Computed values

calcium magnesium oxide (CaMgO2) (space group Pmmn) by HSEsol -> calculated direct band gap 5.807 eV, m_h* (harmonic average over directions) 0.889 m0
CuAg7 (space group Fm-3m), +2% biaxial strain in the (100) plane, other dimensions held by r2SCAN -> average DOS within approximately ±0.2 eV of the Fermi level 0.269 states/eV per atom, strain energy E_s 9.413 meV atom⁻¹, mean in-plane stress (negative in compression) 4.340 GPa